α-Al2O3 (space group R-3c), P on O's site, charge 0, spin 1/2, about C2 symmetry, nucleus: Al with 6 O at 1.86 to 1.97 Å, 4.71 Å from the atom with the most spin, mean of 2 alike | DD-PBE0 on HSE06 geometries | quadrupole coupling eQVzz/h of ²⁷Al: 1.99 MHz | net spin on the atom (in its Voronoi cell): 0.005 electrons